We ran rev-vdW-DF2 on a stack of α-In2Se3-type In2S3 (fourfold side up), α-In2Se3-type In2S3 (fourfold side down) and α-In2Se3-type In2S3 (fourfold side down) (bottom to top) in AcBbA BaAcB AbBcA stacking (sites lettered from the bottom, anions in capitals) (remark: not checked against measurements) and found that its a (fixed at the monolayer value) is 3.891 Å. We ran optB86b-vdW on a 4-layer stack of InSe in AbbA BccB CbbC AccA stacking (sites lettered from the bottom, anions in capitals) (remark: not checked against measurements) and found that its a (fixed at the monolayer value) is 4.022 Å, its interlayer E_bind (per interface) is 18.73 meV Å⁻², its dipole potential step (upper vacuum relative to lower vacuum) is 0.0 mV and its out-of-plane 2D polarization (positive upward) is 0.000 pC/m. When parallel bilayer WS2 on the sliding pathway with initial state AbA BcB and final state AbA CaC (at -2% biaxial strain, sites lettered from the bottom, anions in capitals) is calculated with r2SCAN+rVV10 (remark: not checked against measurements), the a (constrained to the lattice constant of an identically strained monolayer) is 3.110 Å, the change in the electrostatic potential discontinuity, top-side minus bottom-side vacuum is 93.8 mV, the switchable 2D polarization (half the absolute change in out-of-plane dipole moment per unit area) is 0.415 pC/m, the interlayer binding energy is 22.15 meV Å⁻², the activation energy for interlayer sliding is 12.68 meV per unit cell and the energy barrier per unit area for interlayer sliding is 1.514 meV Å⁻². When an AbA-BaB-AcA-stacked MoS2/WS2/WS2 heterotrilayer (bottom layer first) (sites lettered from the bottom, anions in capitals, strained to a common lattice) is calculated with r2SCAN+rVV10 (remark: not checked against measurements), the lattice parameter is 3.173 Å, the ε_biax(MoS2 layer) is 0.05 %, the ε_biax(WS2 layer) is -0.02 %, the interlayer E_bind (per interface) is 22.11 meV Å⁻², the dipole potential step (upper vacuum relative to lower vacuum) is -22.7 mV and the out-of-plane 2D polarization (positive upward) is -0.201 pC/m. When 2L-ZrSe2 (antiparallel, AbC AcB → AbC BaC sliding) (under a vertical pressure of 2 GPa, sites lettered from the bottom, anions in capitals) is calculated with optB86b-vdW (remark: not checked against measurements), the a (fixed at the monolayer value) is 3.763 Å, the change in the electrostatic potential discontinuity, top-side minus bottom-side vacuum is -208.1 mV, the switchable 2D polarization (half the absolute change in out-of-plane dipole moment per unit area) is 0.921 pC/m, the C11 (2D, monolayer) is 67.9 N/m and the C12 (2D, monolayer) is 13.0 N/m. We ran r2SCAN+rVV10 on a stack of α-In2Se3 (fourfold side down), α-In2Se3 (fourfold side down) and α-In2Se3 (fourfold side up) (bottom to top) in AbBcA CaAbC BaCcB stacking (sites lettered from the bottom, anions in capitals) (remark: not checked against measurements) and found that its a (fixed at the monolayer value) is 4.028 Å and its magnitude of the electrostatic potential step across a lone α-In2Se3 layer on this lattice is 1.364 V. When a 4-layer stack of BN in Ab Bc Ca Ab stacking (sites lettered from the bottom, anions in capitals) is calculated with rev-vdW-DF2 (remark: not checked against measurements), the a (fixed at the monolayer value) is 2.509 Å, the interlayer E_bind (per interface) is 21.12 meV Å⁻², the dipole potential step (upper vacuum relative to lower vacuum) is 415.7 mV and the out-of-plane 2D polarization (positive upward) is 3.681 pC/m. We ran DFT (LDA) on 4L WSe2 (AbA/BcB/AbA/BcB) (sites lettered from the bottom, anions in capitals) (remark: not checked against measurements) and found that its a (fixed at the monolayer value) is 3.252 Å, its dipole potential step (upper vacuum relative to lower vacuum) is -67.3 mV and its out-of-plane 2D polarization (positive upward) is -0.596 pC/m. When an antiparallel bilayer of SnS2 on H-MoTe2 sliding from AbA BaC to AbA CbA stacking (sites lettered from the bottom, anions in capitals, strained to a common lattice) is calculated with DFT (LDA) (remark: not checked against measurements), the lattice parameter is 3.534 Å, the change in the electrostatic potential discontinuity, top-side minus bottom-side vacuum is -7.5 mV, the switchable 2D polarization (half the absolute change in out-of-plane dipole moment per unit area) is 0.033 pC/m, the interlayer sliding barrier starting from the AbA BaC configuration is 33.80 meV per unit cell, the sliding energy barrier per unit area from AbA BaC stacking is 3.124 meV Å⁻² and the sliding barrier (out of AbA CbA stacking) is 20.50 meV per unit cell. We ran DFT-r2SCAN on a 2D Ga2S3 monolayer of the α-In2Se3 structure type (at +1% biaxial strain, relaxed from a polar start, fourfold metal below and sixfold above) (remark: not checked against measurements) and found that its lattice parameter is 3.644 Å, its separation of the two outermost atomic planes is 5.86 Å, its height of the middle anion above the metals' mean is 0.327 Å, its out-of-plane 2D polarization (positive upward) is -13.66 pC/m, its out-of-plane electrostatic potential difference Δφ, vacuum above minus below is -1.543 V and its mean in-plane 2D stress (positive if tensile) is 1.52 N/m. When a 3-layer stack of GaS in AbbA BaaB AbbA stacking (sites lettered from the bottom, anions in capitals) is calculated with r2SCAN+rVV10, the a (fixed at the monolayer value) is 3.576 Å. When a 2D Ga2Se3 monolayer of the α-In2Se3 structure type (at -1% biaxial strain, relaxed from a polar start, fourfold metal below and sixfold above) is calculated with DFT (LDA) (remark: not checked against measurements), the lattice parameter is 3.698 Å, the separation of the two outermost atomic planes is 6.29 Å, the height of the middle anion above the metals' mean is 0.371 Å, the out-of-plane 2D polarization (positive upward) is -10.88 pC/m, the out-of-plane electrostatic potential difference Δφ, vacuum above minus below is -1.229 V and the mean in-plane 2D stress (positive if tensile) is -1.40 N/m. When 1L-MoSe2/1L-WSe2/1L-MoSe2 (AbA CaC AcA from the bottom) (sites lettered from the bottom, anions in capitals, strained to a common lattice) is calculated with DFT (LDA) (remark: not checked against measurements), the lattice parameter is 3.247 Å, the dipole potential step (upper vacuum relative to lower vacuum) is 66.9 mV and the out-of-plane 2D polarization (positive upward) is 0.592 pC/m. When 4-layer MoSe2 with AbA BaB AbA BaB stacking (sites lettered from the bottom, anions in capitals) is calculated with r2SCAN+rVV10, the a (fixed at the monolayer value) is 3.302 Å. When 2L-PtSe2 (antiparallel, AbC AcB → AbC BaC sliding) (under a vertical pressure of 8 GPa, sites lettered from the bottom, anions in capitals) is calculated with DFT (LDA) (remark: not checked against measurements), the a (fixed at the monolayer value) is 3.679 Å, the change in the electrostatic potential discontinuity, top-side minus bottom-side vacuum is -304.8 mV, the switchable 2D polarization (half the absolute change in out-of-plane dipole moment per unit area) is 1.350 pC/m, the activation energy for interlayer sliding is 102.70 meV per unit cell, the energy barrier per unit area for interlayer sliding is 8.764 meV Å⁻² and the peak interlayer shear stress τ_max is 2037 MPa. When a 5-layer stack of MoS2 in AbA BcB CbC BaB AbA stacking (sites lettered from the bottom, anions in capitals) is calculated with DFT (LDA) (remark: not checked against measurements), the a (fixed at the monolayer value) is 3.120 Å, the dipole potential step (upper vacuum relative to lower vacuum) is -166.4 mV and the out-of-plane 2D polarization (positive upward) is -1.473 pC/m. When a parallel-stacked heterobilayer of SnSe2 on HfSe2 switched from AbC AbC to AbC BcA by interlayer sliding (sites lettered from the bottom, anions in capitals, strained to a common lattice) is calculated with rev-vdW-DF2 (remark: not checked against measurements), the lattice parameter is 3.783 Å, the change in the electrostatic potential discontinuity, top-side minus bottom-side vacuum is -40.9 mV and the switchable 2D polarization (half the absolute change in out-of-plane dipole moment per unit area) is 0.181 pC/m. We ran r2SCAN+rVV10 on 2L-HfSe2 (antiparallel, AbC AcB → AbC BaC sliding) (at +2% biaxial strain, sites lettered from the bottom, anions in capitals) (remark: not checked against measurements) and found that its a (constrained to the lattice constant of an identically strained monolayer) is 3.823 Å, its change in the electrostatic potential discontinuity, top-side minus bottom-side vacuum is -93.1 mV, its switchable 2D polarization (half the absolute change in out-of-plane dipole moment per unit area) is 0.412 pC/m, its interlayer binding energy is 15.75 meV Å⁻², its activation energy for interlayer sliding is 13.50 meV per unit cell and its energy barrier per unit area for interlayer sliding is 1.066 meV Å⁻². We ran optB86b-vdW on a bilayer of H-MoSTe (S-Mo-Te from the bottom) on MoSe2 sliding from AbA BcB to AbA CaC stacking (sites lettered from the bottom, anions in capitals, strained to a common lattice) (remark: not checked against measurements) and found that its lattice parameter is 3.314 Å, its change in the electrostatic potential discontinuity, top-side minus bottom-side vacuum is 146.3 mV and its switchable 2D polarization (half the absolute change in out-of-plane dipole moment per unit area) is 0.648 pC/m. We ran DFT (LDA) on a parallel bilayer of GaSe-type AlTe on InSe sliding from AbbA BccB to AbbA CaaC stacking (sites lettered from the bottom, anions in capitals, strained to a common lattice) (remark: not checked against measurements) and found that its lattice parameter is 3.989 Å, its change in the electrostatic potential discontinuity, top-side minus bottom-side vacuum is 46.1 mV, its switchable 2D polarization (half the absolute change in out-of-plane dipole moment per unit area) is 0.204 pC/m, its sliding barrier (out of AbbA BccB stacking) is 21.13 meV per unit cell, its sliding barrier per area (out of AbbA BccB stacking) is 1.534 meV/Å² and its sliding barrier (out of AbbA CaaC stacking) is 19.08 meV per unit cell. When an antiparallel bilayer of SnS2 sliding from AbC AcB to AbC BaC stacking (under a vertical pressure of 2 GPa, sites lettered from the bottom, anions in capitals) is calculated with rev-vdW-DF2 (remark: not checked against measurements), the a (fixed at the monolayer value) is 3.676 Å, the change in the electrostatic potential discontinuity, top-side minus bottom-side vacuum is -82.0 mV, the switchable 2D polarization (half the absolute change in out-of-plane dipole moment per unit area) is 0.363 pC/m, the C11 (2D, monolayer) is 72.2 N/m and the C12 (2D, monolayer) is 17.1 N/m. We ran DFT (LDA) on 3-ML H-MoTe2 with AbA/BaB/AbA interlayer registry (sites lettered from the bottom, anions in capitals) (remark: not checked against measurements) and found that its a (fixed at the monolayer value) is 3.465 Å, its dipole potential step (upper vacuum relative to lower vacuum) is 0.0 mV and its out-of-plane 2D polarization (positive upward) is 0.000 pC/m. When a parallel bilayer of PtSe2 on HfSe2 sliding from AbC AbC to AbC BcA stacking (sites lettered from the bottom, anions in capitals, strained to a common lattice) is calculated with DFT (LDA) (remark: not checked against measurements), the lattice parameter is 3.676 Å, the change in the electrostatic potential discontinuity, top-side minus bottom-side vacuum is 72.1 mV, the switchable 2D polarization (half the absolute change in out-of-plane dipole moment per unit area) is 0.319 pC/m, the sliding barrier (out of AbC AbC stacking) is 50.19 meV per unit cell, the sliding barrier per area (out of AbC AbC stacking) is 4.287 meV/Å² and the sliding barrier (out of AbC BcA stacking) is 4.40 meV per unit cell. We ran DFT-r2SCAN on a CuInP2S6-type monolayer of CuInP2Se6 (relaxed from a polar start, dipole pointing up) (remark: not checked against measurements; another form is lower than the polar one) and found that its lattice parameter is 6.447 Å, its separation of the two outermost atomic planes is 3.51 Å, its out-of-plane 2D polarization (positive upward) is 3.390 pC/m and its out-of-plane electrostatic potential difference Δφ, vacuum above minus below is 0.383 V.